Simulation summary

At the LDA level, LaYO3 [Imma] shows a calculated bandgap of 3.67 eV.